Calculated properties

According to DD-r2SCANH, lithium tantalate (LiTaO3) (space group Pnma) (pressure: 3 GPa) has a calculated energy gap of 5.08 eV. Measurements on LiTaO3 (R3c) at ambient pressure find a band gap of 4.7 eV.